DFT results

With RPBE//r²SCAN+rVV10, we obtain for the reaction N2H4(g) → NH2* + NH2* (dissociative adsorption; NH2 goes to the In adatom and NH2 to the N rest atom) at an adatom and the nearest rest atom (bare In and bare N) on clean InN(000-1) 2x2, In adatom model (1.30 nm² cell) (remark: not checked against measurements) an adsorption energy before reaction (negative if bound) of -0.74 eV and a reaction energy (from the separated reactants to the product) of -1.75 eV.

With harmonic transition-state theory on rev-vdW-DF2, we obtain for CF3(a) → CF2(a) + F(a) on the Rh(100) facet (remark: this method missed its lab check on barriers) a log10 of the forward rate constant in s⁻¹ (200 °C) of 9.4, a log10 of the forward rate constant in s⁻¹ (300 °C) of 10.1, a log10 of the forward rate constant in s⁻¹ (400 °C) of 10.5 and a log10 of the backward rate constant in s⁻¹ (300 °C, per site at unit coverages) of 5.1.

With LAK on r²SCAN geometries, we obtain for an In atom (bonded to 6 O; 3.22 Å from the defect) at an O vacancy holding one H (charge -1; as H on metal; the missing O was bonded to 2 In and 1 Ga; nearest metals Ga at 1.7 Å, In at 1.8 Å, In at 2.2 Å, Ga at 3.1 Å and Ga at 3.4 Å) in amorphous oxide with a metal composition of In:Ga:Zn = 3:2:1 (remark: such values missed their lab check, which had only other elements; a learned potential made the glass; it may ionize in a larger cell; metals trap two of the electrons, and in HSE06 such forms are almost never as stable as charge +1) a quadrupole coupling C_Q of ¹¹⁵In of -239 MHz.

Calculations on a substitutional Cd impurity at the Ga site in monoclinic Ga2O3 (charge 0, spin 1/2, on the Ga site with 6 O at a mean 2.00 Å, about C1 symmetry, nucleus: Ga with 6 O at 1.94 to 2.03 Å, 2.02 Å from the atom with the most spin) with PBEsol on HSE06 geometries yield a quadrupole coupling eQVzz/h of ⁶⁹Ga of 7.84 MHz and a net spin on the atom (in its Voronoi cell) of -0.002 electrons.

With DFT (r2SCAN), we obtain for an O atom (bonded to 1 Ga and 3 Zn; 3.99 Å from the defect) at an O vacancy (charge 0; the missing O was bonded to 1 In and 2 Ga; nearest metals Ga at 1.8 Å, In at 1.8 Å, Ga at 2.8 Å, Ga at 3.3 Å and Zn at 3.3 Å) in amorphous In-Ga-Zn oxide (In:Ga:Zn = 1:3:2) (remark: such values missed their lab check; a learned potential made the glass) a quadrupole coupling C_Q of ¹⁷O of 3.03 MHz and a field-gradient asymmetry η of 0.29.

With DD-RSH-CAM, we obtain for Ir on Y's site in YAG (Y3Al5O12) (space group Ia-3d) (remark: spin-orbit coupling matters here, and is left out; less sure for a partly filled d or f shell; the host's gap may be too wide) a transition level above valence band (-1/-2) of 5.35 eV and a transition level below conduction band (-1/-2) of 2.72 eV.

Calculations on a Zn atom (bonded to 4 O; 3.00 Å from the defect) at an O vacancy with two H 4.1 and 4.2 Å away (charge 0; as two H on metals; the missing O was bonded to 4 In; the metals nearest to the vacant site are In at 2.3 Å, In at 2.6 Å, In at 2.6 Å, In at 2.8 Å and Zn at 3.0 Å) in amorphous In-Zn mixed oxide with a molar In-to-Zn ratio of 1:2 with HSE06 on r²SCAN geometries (remark: such values missed their lab check; a learned potential made the glass) yield a quadrupole coupling C_Q of ⁶⁷Zn of 17.5 MHz.

Calculations on H3PO4-mediated Ge–O cleavage of GeF3-OSiH3 in water (cluster model for the oxide of SiGe) (3 further explicit waters, etchant at 1 mol/L, an alternative to the lowest path found, associative path) with r²SCAN-D4/SMD//B3LYP-D4 (remark: this method missed its lab check; rough, as a constrained structure stands in for a saddle) yield a Gibbs energy barrier at 25 °C (largest rise from the reactants or any minimum reached first) of 52.9 kJ/mol.

Calculations on an ordered monolayer of the alcohol C10H5F17O (R-OH → RO* + ½ H2, R = 1H,1H,2H,2H-perfluorodecyl) on clean Al(111) (2.9 molecules per nm², 1 per cell) with rev-vdW-DF2 (remark: this kind of calculation missed its lab check) yield a monolayer thickness (from the uncoated surface's top atom to the molecules', not counting H) of 11.9 Å.

Calculations on I in place of one Ti atom 5.1 Å below the Si/Ti-terminated TiSi(210) surface (axes b < c < a) with BEEF-vdW on rescaled rev-vdW-DF2 geometries (remark: the same calculation in rev-vdW-DF2 missed its lab check on pure metals) yield a substitution energy (I taken from gaseous HI minus ½ H2, Ti returned to solid Ti) of 6.58 eV.

Calculations on the etch reaction MnCl2(s) + Hacnac(g) → MnCl(acnac)(g) + HCl(g) (acnac = 4-iminopent-2-en-2-olate) of periodic bulk crystal of MnCl2 (space group R-3m) with HSE06-D3(BJ)//r²SCAN+rVV10 (remark: only r2SCAN+rVV10 has a lab check's verdict) yield an overall reaction energy per atom removed of 2.38 eV.

Calculations on alpha-MoB with hybrid DFT (HSE06) (remark: not checked against measurements) yield a Fermi surface area summed over both spins of 29.0 Å⁻², a mean Fermi velocity of 7.47 ×10⁵ m/s and a density of states at the Fermi level of 0.268 states/(eV atom).

Calculations on an O atom (bonded to 1 Si at 1.60 Å and 1 Hf at 1.97 Å with an angle of 136°; 2.5 Å from the defect's centre; 0.8 Å into the amorphous SiO2 from the interface) at interstitial H (charge -1; 1.5 Å into the amorphous SiO2 from the interface) in a stack of interface model of monoclinic HfO2(001) on a-SiO2 with r²SCAN ΔSCF on HSE06 geometries (remark: atoms' shifts narrowly missed their lab check; one small model of the interface; atoms move off their sites; includes this model's interface dipole) yield a core-level O 1s binding-energy shift (relative to the mean line inside the monoclinic HfO2 without the defect) of -0.49 eV.

With r²SCAN+rVV10, we obtain for a gain peak (mostly the antisymmetric N-C stretch of CH3 bonded to N) in the infrared difference spectrum (after less before, reacting groups only, field normal to the surface, 20 cm-1 line width) of the step O-H* + Hf(NMe2)4 → O-Hf(NMe2)3* + HNMe2 on AlN(10-10) with OH and H coadsorbed one per site on all first-layer Al and N atoms respectively (0.9 nm² cell) (remark: not checked against measurements; noisy force constants; the product may have lower forms) an infrared intensity gained (per cell, as that of one line of the same height) of 16 km/mol.

Calculations on an ordered monolayer of the thiol C12H23F3S (R-SH → RS* + ½ H2, R = 12,12,12-trifluorododecyl) on bare Ta(110) (3.72 molecules per nm², 2 per cell) with BEEF-vdW on rev-vdW-DF2 geometries (remark: not checked against measurements) yield a reaction energy per molecule (from the uncoated surface and the gas, negative if favourable) of -3.42 eV and a work function of the uncoated surface of 5.01 eV.

With DFT (r2SCAN), we obtain for In on Al's site in alpha-Al2O3 (space group R-3c) (net spin 0 μB at charge 0 and 1 μB at charge -1) (remark: one charge is never the lowest (negative U)) a mass-weighted displacement ΔQ between the charge states (0/-1) of 2.62 amu^½ Å and a largest displacement of an atom between the charge states (0/-1) of 0.20 Å.

With LDA on r²SCAN+rVV10 geometries, we obtain for a polar Pca2_1 Hf0.5Zr0.5O2(001) slab between the O faces of two IrO2(100) electrodes shorted together (8 cation planes thick, ordered alloy, rutile IrO2 strained to fit the film, abrupt single-domain model, polarization counted from cubic fluorite, with 1/2 O removed and 1/2 F added for each outermost cation at its top interface, at the bottom electrode) (remark: the same calculation in r2SCAN+rVV10 missed its lab check; an electrode reconstructed; includes any change in the interface's bonding) a change in the electron barrier on polarization switching (pointing away from the electrode minus toward it) of 1.93 eV.

With r²SCAN molecular dynamics, we obtain for the recoil ejection of H from the surface of HF-modified H-Si(111) (originally one H on each top Si, 3.5 HF/nm² added) (kick along the outward normal to the H atom, which has 1 H-Si bond to the surface and is outermost, 1.15 nm² cell at 0 K, one trajectory after a recoil of 4.511 eV) a kinetic energy of the H along the normal (at 1.87 fs) of 3.86 eV, a kinetic energy of the H along the normal (at 4.01 fs) of 2.49 eV, a kinetic energy of the H along the normal (at 6.72 fs) of 1.23 eV, a kinetic energy of the H along the normal (at 10.25 fs) of 0.63 eV and a kinetic energy of the H along the normal (at 16.19 fs) of 0.31 eV.

Calculations on a Ga atom (bonded to 4 O; 3.68 Å from the defect) at an O vacancy (charge 0; the missing O was bonded to 2 Ga and 1 Zn; nearest metals Ga at 1.5 Å, Ga at 1.6 Å, Zn at 2.4 Å, Zn at 3.1 Å and Ga at 3.2 Å) in amorphous Ga-Zn oxide (Ga:Zn = 2:1) with DFT (r2SCAN) (remark: such values missed their lab check; a learned potential made the glass) yield a quadrupole coupling C_Q of ⁷¹Ga of -15.1 MHz and a field-gradient asymmetry η of 0.12.

Calculations on an In atom (neighbours O at 2.09, 2.13, 2.14, 2.21, 2.22 and 2.51 Å; nearest metal Zn at 2.89 Å; 5.32 Å from the defect) at an O vacancy holding one H (charge 0; as H on metal; the missing O was bonded to 2 In and 1 Ga; nearest metals Ga at 1.6 Å, In at 1.7 Å, Ga at 3.3 Å, In at 3.4 Å and Zn at 3.5 Å) in amorphous oxide with a metal composition of In:Ga:Zn = 2:1:2 with DFT (r2SCAN) (remark: not checked against measurements; a learned potential made the glass; it may ionize in a larger cell; this method's Ga and In couplings were 30 to 70% too small in two measured radicals; the isotropic part lacks core polarization; this form is never the stable one in HSE06) yield an isotropic ¹¹⁵In hyperfine coupling of 105 MHz, a principal ¹¹⁵In hyperfine value (smallest in size) of 103 MHz, a principal ¹¹⁵In hyperfine value (middle in size) of 103 MHz and a principal ¹¹⁵In hyperfine value (largest in size) of 107 MHz.

Calculations on the fcc copper Σ9 (221)[1-10] symmetric tilt grain boundary (pulled along its normal at 0 K with the lateral lattice held, 80-site bicrystal 5.1 Å across at its narrowest with boundaries 12 Å apart, 450 eV cutoff, strain counted from the clean bicrystal's length, tension positive) with DFT (r2SCAN) yield a normal stress (at 0% strain) of -0.2 GPa, a normal stress (at 3% strain) of 5.7 GPa, a normal stress (at 6% strain) of 10.1 GPa, a normal stress (at 9% strain) of 13.5 GPa, a normal stress (at 10.5% strain) of 14.8 GPa and a normal stress (at 11.25% strain) of 15.4 GPa.

With harmonic transition-state theory on optB88-vdW//rev-vdW-DF2, we obtain for RuCl2(CO)3* → RuCl(CO)3* + Cl* on Ru(0001) with 3.9 × 10¹⁴ Cl atoms/cm² present beforehand (1.02 nm² cell) (remark: the same calculation in rev-vdW-DF2 missed its lab check on clean surfaces' barriers; any barrier to entering the layer is left out; may be too fast, as any rise to the separated fragments isn't counted) a log10 of the reaction probability per collision from the gas (300 °C, if the layer doesn't block it) of 0.0.

Calculations on a Zn atom (bonded to 4 O; 3.23 Å from the defect) at an O vacancy holding one H (charge +1; as H on metal; the missing O was bonded to 3 In and 1 Zn; nearest metals In at 2.1 Å, Zn at 2.4 Å, In at 2.6 Å, In at 2.7 Å and In at 3.0 Å) in amorphous In-Zn mixed oxide with a molar In-to-Zn ratio of 2:1 with DFT (r2SCAN) (remark: such values missed their lab check; a learned potential made the glass; includes a lasting rearrangement of the glass) yield a quadrupole coupling C_Q of ⁶⁷Zn of 17.5 MHz and a field-gradient asymmetry η of 0.84.

With optB88-vdW//rev-vdW-DF2, we obtain for Ti(N(CH3)2)3Cp adsorbed on Si-terminated C54-TiSi2(111) precovered with 3.3 N(CH3)2 per nm² (1.82 nm² cell) (remark: the same calculation in rev-vdW-DF2 missed its lab check on clean surfaces) a formation energy (against Ti(N(CH3)2)3Cp(g)) of -0.96 eV.